Simulation summary

TiOsO3 (#148) | r²SCAN+U+rVV10 | B0: 256 GPa
Li29Mg6Ni4 (#139) | r²SCAN | formation energy from the elements: -0.01 eV per atom
Pt2Ag3F (#164) | r²SCAN | ρ: 13.50 g/cm³ | formation energy ΔEcp relative to the most competing phases: 22 meV per atom | atomization energy per atom: 3.90 eV per atom | N(EF): 0.28 per eV per atom
SmNi2As2 (P4/nmm) | r²SCAN | ρ: 8.56 g/cm³ | formation energy ΔEcp relative to the most competing phases: 4 meV per atom | N(EF): 0.33 per eV per atom
TaPd3Te (#38) | GGA-PBEsol | B0: 75 GPa
GeMoO4 (#18) | r²SCAN+U | theoretical smallest direct band-gap energy Eg,dir: 1.67 eV
Al3H6B2C3P5O20 (#4) | HSE06 | formation energy from the elements: -2.06 eV per atom
BaRhCu (#74) | r²SCAN+rVV10 | G: 24 GPa | tensile modulus: 67 GPa
(01-15) Pd2GaSn3 surface (#160) | r²SCAN | γ_surf: 0.68 J/m^2
Ba3Ta4O12 (#123) | r²SCAN | G: 114 GPa | tensile modulus: 289 GPa
Gd2SiO5 (#14) | r²SCAN+U ΔSCF, scaled to measurement | estimated E_abs (Ce³⁺, lowest 4f→5d): 3.33 eV
(211) Ni3PtN surface (#221), ISPIN = 1 | GGA-PBEsol | γ_surf: 2.13 J/m^2
RbK2Tl2In2I7 (I4/mmm) | HSE06 | theoretical smallest direct band-gap energy Eg,dir: 2.47 eV | theoretical band-gap energy (incl. SOC): 2.24 eV | ρ: 4.40 g/cm³ | formation energy ΔEcp relative to the most competing phases: 7 meV per atom
CsHf2N3 (Cmc21) | r²SCAN | ρ: 8.07 g/cm³ | formation energy ΔEcp relative to the most competing phases: 53 meV per atom | atomization energy per atom: 6.05 eV per atom
sulvanite-type Cu3TaTe4 | HSE06 with spin-orbit coupling | theoretical E_gap: 1.58 eV
Ta3Al3C (Fd-3m) | r²SCAN | total magnetic moment per atom: 0.00 μ_B/atom
Na3ScIr2Te6 (#12) | r²SCAN+rVV10 | theoretical E_gap: 0.91 eV
La16Ir15AsO48 (#1) | r²SCANh | ρ: 9.71 g/cm³ | formation energy ΔEcp relative to the most competing phases: 73 meV per atom
Nb9As4S8 (#189) | B3LYP | ρ: 5.95 g/cm³
CaNdScO4 (#62) | HSE06 (remark: 4f levels left out) | theoretical E_gap: 4.75 eV
Zr8AuAl2Pb4N4 (#6) | GGA-PBEsol | B0: 101 GPa
beta-Hg2MoO4 | r²SCAN+rVV10 | total magnetic moment per atom: 0.00 μ_B/atom
Li2PtSb (#216) | r²SCAN+rVV10 | ρ: 8.85 g/cm³ | formation energy ΔEcp relative to the most competing phases: -24 meV per atom | atomization energy per atom: 3.75 eV per atom | N(EF): 0.30 per eV per atom
Hf5As2N4 (R-3m), (0001) surface | r²SCAN | γ_surf: 0.03 J/m^2